Calculated properties

Task: estimate the HSE result for PbS2 (Pa-3, #205).
Answer: mean atomic volume 27.8 Å^3/atom

Q: What does MACE-MPA-0 (machine-learned potential) give for Y2LuAlO (P4/mmm, #123) (5 GPa)?
A: The mean atomic volume is 19.9 Å^3/atom.

Q: What does SCAN+rVV10 give for ordered CdSe0.6Te0.4 (Immm, #71)?
A: The mean atomic volume is 24.6 Å^3/atom.

Q: What does r²SCAN give for NbTi2InB (P4/mmm)?
A: The mean atomic volume is 16.4 Å^3/atom.

Q: What does PET-OMat-S (machine-learned potential) give for RuCo3Ni2 (P3m1, #156)?
A: The mean atomic volume is 11.5 Å^3/atom.

Task: estimate the SOGGA result for Lu4PAsBiSb (P2/m, #10).
Answer: mean atomic volume 24.0 Å^3/atom

Q: What does PET-OMAD-S (machine-learned potential) give for Mg2Y2LuIn (P-3m1, #164) ((0001) in-plane biaxial strain of +1.5%)?
A: The mean atomic volume is 26.1 Å^3/atom.

Task: estimate the r2SCAN+D3(BJ) result for HfTi2Te6 (P-31m, #162) ((0001) in-plane biaxial strain of -3%).
Answer: mean atomic volume 27.4 Å^3/atom

Task: estimate the SevenNet-0 (machine-learned potential) result for Ga4AsBi3 (I-42m).
Answer: mean atomic volume 30.7 Å^3/atom

Q: What does PET-OMat-S+D3(BJ) (machine-learned potential) give for Sr4Te3S (Pm-3m)?
A: The mean atomic volume is 34.2 Å^3/atom.

Q: What does r²SCAN give for Ag2ZnGeTe4 (I-42m)?
A: The mean atomic volume is 30.6 Å^3/atom.

Task: estimate the rVV10 result for YAg2 (I4/mmm, #139).
Answer: mean atomic volume 22.0 Å^3/atom